Within RPBE//rev-vdW-DF2, SiCl2CH3(ads) → SiClCH3(ads) + Cl(ads) on Si-terminated IrSi(011) (axes b < a < c) (remark: not checked against measurements) is found to have a reaction energy E<sub>rxn</sub>, non-interacting separate adsorbates of -0.64 eV.

a rutile cell of 8 TiO<sub>2</sub> formula units in which 1 Al and 1 Ta occupy Ti sites (most stable candidate in the search, -2% biaxially strained (110) layer with Cm symmetry, rutile prototype axes with b ≥ a, monodomain at 0 K with no strain relaxation) was studied in PBEsol (remark: the same calculation in r2SCAN+rVV10 missed its lab check; for one orientation of the dopants; the cell is polar, so this may be a frozen ferroelectric's response; undoped rutile TiO2 comes out much too soft), where its mean zero-frequency dielectric permittivity ε(0) equals 63.1, its out-of-plane static dielectric constant equals 92.5, its static ε<sub>r</sub> (E ∥ a) equals 65.8, its total (electronic + ionic) dielectric constant along b equals 65.8 and its zero-frequency relative permittivity for E ∥ c equals 57.9.